Computed values

- clean TiN (100) facet, reaction RuO4 → RuO3* + O* at a full inhibitor layer of butanal (bound by butanal → C4H7O* + ½ H2; 5.6 per nm²), 1.78 nm² supercell, gas pressure 10 Pa: transition-state theory on rev-vdW-DF2//r2SCAN+rVV10 (remark: not checked against measurements; a higher saddle may lie on the way; each molecule is taken to wait as the bound ion; from a constrained structure, not a true saddle; its electronic state is in doubt; the adsorbed precursor is ionized, so this holds only at about one per cell; the inhibitors move aside, over an unknown barrier; the top may be a constrained point on the way into the layer; with estimated vibrations) Arrhenius activation energy of the surface reaction starting from the adsorbed state at 250 °C 0.92 eV, base-10 logarithm of the unimolecular rate constant from the adsorbed state in s⁻¹ at 250 °C 3.2